Calculated properties

[r2SCAN+rVV10] TlCuUTe3 (#63): atomic volume = 31 Å³ per atom
[DFT (r2SCAN)] BaGa2GeO6 (#15): atomic volume = 15 Å³ per atom
[DFT (r2SCAN)] WFe2Pt3 (#123): atomic volume = 14 Å³ per atom
[DFT (r2SCAN)] VNi6Al3 (#11): atomic volume = 11 Å³ per atom
[r2SCAN+rVV10] K3NpTi2Se6 (C2/m): atomic volume = 26 Å³ per atom
[DFT (r2SCAN)] Mo7Mn (#166): atomic volume = 15 Å³ per atom
[r2SCAN+U+rVV10] HfVCl6 (#163): atomic volume = 24 Å³ per atom
[DFT (r2SCAN)] Er2Rh3Ge (#166): atomic volume = 17 Å³ per atom